Computed values

compound, symmetry, case, observed, functional, remark, result
PbCO3, Pmmn, -, PbCO3 (Pnma): band gap = 4.4 eV, HSE, -, "calculated direct gap E_g,dir 4.981 eV"
rock-salt NaF, Fm-3m, +1.6% biaxial strain in the (001) plane, -, GGA-PBEsol, -, harmonic average of the effective mass of holes over crystal directions 2.380 m_0; ΔE vs. the undeformed cell 1.613 meV/atom; average in-plane stress (tensile positive) 1.681 GPa
ZrC12, Fm-3m, -, -, SevenNet-0 (machine-learned potential), without LO-TO splitting, ω_max(Γ) 1422 1/cm
GaZnCuIr, #119, -, -, r²SCAN, -, density of states N(E) averaged over approximately E_F ± 0.2 eV 0.293 states/eV per atom; Fermi-surface average of v_F 7.607 10⁵ m/s
Cu3AsSe4, Pm, -, Cu3AsSe4 (sphalerite): density = 5.61 g/cm³ (experimental), r²SCAN, -, volumetric mass density 5.566 g/cm^3; mean NN distance 2.384 Å; lattice parameter a 6.450 Å; unit cell dimension b 4.074 Å; c 6.602 Å; interaxial angle β in the conventional cell 90.65 °
Sn2NiCoCa, #119, -, -, LDA, -, cell volume per atom 19 Å³ per atom
TiLaP2, #166, -, -, PBEsol+SOC, -, density of states N(E) averaged over approximately E_F ± 0.2 eV 0.572 states/eV per atom
SnGeSSe3, P21/m, +3% biaxial strain in the (100) plane, -, HSE06+D3, -, cell volume per atom 25 Å³ per atom
Pd3PtZr2Si4, #115, -, -, HISS+SOC, -, calculated bandgap 0.0 eV
Pb2P3O10, #8, -, -, GGA-PBEsol, -, calculated bandgap 0.0 eV
Mo3Cr2, P4/mmm, -, -, mBEEF, -, cell volume per atom 14 Å³ per atom
Y2BaS2, #139, -, -, SCAN, -, density of states N(E) averaged over approximately E_F ± 0.2 eV 0.806 states/eV per atom
WRu4NiAl2, R-3m, -1.2% biaxial strain in the (10-10) plane, -, PBEsol+DMFT, -, maximum PM-phase persistent d-shell moment 0.227 μB; maximum instantaneous local moment of a d shell 1.465 μB; QP mass enhancement 1.336
GeCl2F2, #43, -, -, r2SCAN+D3(BJ), -, calculated bandgap 5.1 eV
SbN9, #148, at a pressure of 2 GPa, -, G0W0+BSE, -, E_B of the lowest-lying direct exciton 0.967 eV; power reflection coefficient at 589 nm 11.60 %; n(589 nm) 2.033
SnHfO4, #31, under uniaxial strain of +2% in the [001] direction, -, r²SCAN, -, lattice parameter a 3.196 Å; unit cell dimension b 9.470 Å; c 4.892 Å; volumetric mass density 8.102 g/cm^3; mean NN distance 2.072 Å; shortest bond length from O to its first coordination sphere 2.069 Å
Sc2S3, #70, at a pressure of 1.5 GPa, -, r²SCAN, doubtful, electron band mass 0.46 m_0
B6AlPSb6, #44, -, -, SevenNet-0 (machine-learned potential), -, frequency of the lowest Γ-point optical mode (negative values denote imaginary frequencies) 47.42 1/cm
GeO2, #225, -, -, r²SCAN, doubtful: two programs disagree under PBEsol, energy relative to the C2/m phase 663.5 meV/atom
Pt2NbSe3Te3, #8, at a pressure of 4 GPa, -, r2SCAN+rVV10, -, lattice parameter a 18.86 Å; unit cell dimension b 3.730 Å; c 5.796 Å; volumetric mass density 8.986 g/cm^3; mean NN distance 2.557 Å; mean bond length between the Nb site and its 8 nearest neighbours 2.826 Å
PbMgS2, P3m1, -, -, GGA-PBEsol, -, harmonic average of the effective mass of holes over crystal directions 0.627 m_0
NaAlSe2, I-42d, on the lattice of AgAlSe2, -, GGA-PBEsol, -, electron band mass 0.23 m_0
MoHf4CN4, #107, -, -, MACE-MPA-0 (machine-learned potential), without LO-TO splitting, ω_max(Γ) 522 1/cm
AsCl5, #14, -, -, rVV10, -, K_0 12 GPa